{"compound": "ZnCdSSe", "space_group": "Cm", "method": "rev-vdW-DF2", "E_mix (ref. Cd₂SSe and Zn₂SSe, both Cm) [meV/atom]": 12.04}